DFT results

## Dy0.833Y2.167Co2Ge4 (C2/m), disordered solid solution
r²SCAN results
mixing energy: 0.3 meV atom⁻¹
enthalpic interaction parameter: 0.005 eV per shared site
net spin magnetic moment excluding 4f moments: 0.00 μB per atom
D_calc: 7.24 g/cc
excess volume over the linear Vegard interpolation between end members: 0.0 %

## GdSc0.625Al0.375O3 (Pnma), disordered solid solution
r²SCAN results
mixing energy: 24.2 meV atom⁻¹
enthalpic interaction parameter: 0.517 eV per shared site
net spin magnetic moment per atom: 0.00 μB per atom
D_calc: 6.89 g/cc
excess volume over the linear Vegard interpolation between end members: 0.5 %

## V1.333Ti3.667Se4 (I4/m), disordered solid solution
r²SCAN results
mixing energy: 15.3 meV atom⁻¹
enthalpic interaction parameter: 0.141 eV per shared site
net spin magnetic moment per atom: 0.00 μB per atom
D_calc: 5.70 g/cc
excess volume over the linear Vegard interpolation between end members: -1.9 %

## BaSi0.25Ge0.75O3 (P212121), random alloy
r²SCAN results
mixing energy: 2.2 meV atom⁻¹
enthalpic interaction parameter: 0.059 eV per shared site
D_calc: 4.87 g/cc
excess volume over the linear Vegard interpolation between end members: 0.0 %

## Gd1.75In0.25O3 (Ia-3), disordered solid solution
r²SCAN results
mixing energy: 18.2 meV atom⁻¹
enthalpic interaction parameter: 0.416 eV per shared site
net spin magnetic moment per atom: 0.00 μB per atom
D_calc: 7.58 g/cc
excess volume over the linear Vegard interpolation between end members: 0.1 %

## CuMo0.375W0.625O4 (P-1), disordered solid solution
r²SCAN results
mixing energy: 0.6 meV atom⁻¹
enthalpic interaction parameter: 0.014 eV per shared site
net spin magnetic moment per atom: 0.00 μB per atom
D_calc: 6.93 g/cc
excess volume over the linear Vegard interpolation between end members: -0.1 %

## Mn0.25Mg0.75Se (F-43m), disordered solid solution
r²SCAN+rVV10 results
mixing energy: 6.4 meV atom⁻¹
enthalpic interaction parameter: 0.068 eV per shared site
net spin magnetic moment per atom: 0.00 μB per atom
D_calc: 3.58 g/cc
excess volume over the linear Vegard interpolation between end members: 0.3 %

## Al0.75Ti0.25B2 (P6/mmm), random alloy
r²SCAN results
mixing energy: 36.2 meV atom⁻¹
enthalpic interaction parameter: 0.578 eV per shared site
D_calc: 3.53 g/cc
excess volume over the linear Vegard interpolation between end members: -0.3 %

## AgInTe0.2Se1.8 (I-42d), random alloy
r²SCAN+rVV10 results
mixing energy: 3.2 meV atom⁻¹
enthalpic interaction parameter: 0.070 eV per shared site
D_calc: 5.76 g/cc
excess volume over the linear Vegard interpolation between end members: -0.1 %

## SnTe0.9Se0.1 (Pnma), disordered solid solution
r²SCAN+rVV10 results
mixing energy: 3.7 meV atom⁻¹
enthalpic interaction parameter: 0.083 eV per shared site
D_calc: 6.31 g/cc
excess volume over the linear Vegard interpolation between end members: 0.3 %

## Y1.5La0.5O3 (Ia-3), random alloy
r²SCAN results
mixing energy: 19.9 meV atom⁻¹
enthalpic interaction parameter: 0.265 eV per shared site
D_calc: 5.29 g/cc
excess volume over the linear Vegard interpolation between end members: 0.0 %

## Co2Mn0.25Ta0.75Al (Fm-3m), disordered solid solution
r²SCAN results
mixing energy: -6.0 meV atom⁻¹
enthalpic interaction parameter: -0.128 eV per shared site
net spin magnetic moment per atom: 0.62 μB per atom
D_calc: 9.67 g/cc
excess volume over the linear Vegard interpolation between end members: 0.6 %

## Ga0.5In0.5Se (R3m), disordered solid solution
r²SCAN+rVV10 results
mixing energy: 14.1 meV atom⁻¹
enthalpic interaction parameter: 0.113 eV per shared site
D_calc: 5.27 g/cc
excess volume over the linear Vegard interpolation between end members: 0.3 %

## ZrSi0.5Ge0.5 (Pnma), disordered solid solution
r²SCAN results
mixing energy: 5.9 meV atom⁻¹
enthalpic interaction parameter: 0.047 eV per shared site
D_calc: 6.45 g/cc
excess volume over the linear Vegard interpolation between end members: -0.1 %

## Cu2ZnSi0.25Sn0.75S4 (Pmn2_1), disordered solid solution
r²SCAN results
mixing energy: 5.7 meV atom⁻¹
enthalpic interaction parameter: 0.243 eV per shared site
D_calc: 4.47 g/cc
excess volume over the linear Vegard interpolation between end members: 0.0 %

## Si0.033Mo0.967Te2 (P6_3/mmc), disordered solid solution
r²SCAN+rVV10 results
mixing energy: 17.3 meV atom⁻¹
enthalpic interaction parameter: 1.606 eV per shared site
D_calc: 7.50 g/cc
excess volume over the linear Vegard interpolation between end members: 0.2 %

## BP0.631As0.369 (F-43m), random alloy
r²SCAN results
mixing energy: 10.7 meV atom⁻¹
enthalpic interaction parameter: 0.092 eV per shared site
D_calc: 3.89 g/cc
excess volume over the linear Vegard interpolation between end members: -0.1 %

## IrMg1.5Al1.5 (P6_3/mmc), disordered solid solution
r²SCAN results
mixing energy: -45.2 meV atom⁻¹
enthalpic interaction parameter: -0.241 eV per shared site
D_calc: 6.67 g/cc
excess volume over the linear Vegard interpolation between end members: -0.2 %

## CaMn0.5V0.5O3 (Pnma), disordered solid solution
r²SCAN+U results
mixing energy: -11.1 meV atom⁻¹
enthalpic interaction parameter: -0.222 eV per shared site
D_calc: 4.35 g/cc
excess volume over the linear Vegard interpolation between end members: 2.3 %

## Sc0.25Al1.75O3 (R-3c), disordered solid solution
r²SCAN results
mixing energy: 40.2 meV atom⁻¹
enthalpic interaction parameter: 0.919 eV per shared site
D_calc: 3.98 g/cc
excess volume over the linear Vegard interpolation between end members: 0.3 %

## Sr3Al2Sn1.5Si0.5 (Immm), random alloy
r²SCAN results
mixing energy: 6.2 meV atom⁻¹
enthalpic interaction parameter: 0.116 eV per shared site
D_calc: 3.90 g/cc
excess volume over the linear Vegard interpolation between end members: 0.1 %

## Bi0.5Sb0.5Te (P-3m1), disordered solid solution
r²SCAN+rVV10 results
mixing energy: 0.8 meV atom⁻¹
enthalpic interaction parameter: 0.006 eV per shared site
D_calc: 7.22 g/cc
excess volume over the linear Vegard interpolation between end members: 0.1 %

## IrP0.75As2.25 (Im-3), disordered solid solution
r²SCAN results
mixing energy: 22.0 meV atom⁻¹
enthalpic interaction parameter: 0.156 eV per shared site
D_calc: 8.61 g/cc
excess volume over the linear Vegard interpolation between end members: 0.1 %

## LaTi0.75V0.25O3 (Pnma), disordered solid solution
r²SCAN+U results
mixing energy: -8.5 meV atom⁻¹
enthalpic interaction parameter: -0.226 eV per shared site
D_calc: 6.24 g/cc
excess volume over the linear Vegard interpolation between end members: 0.3 %